Q: What does DFT-PBEsol give for carbon substituting for nitrogen in zinc-blende aluminium nitride (1/27 substitution)?
A: The lattice parameter along the a axis is 4.388 Å, the mean dopant-site bond length (CN = 4) is 1.949 Å and the ΔV/V (per-atom volumes) is 0.691 %.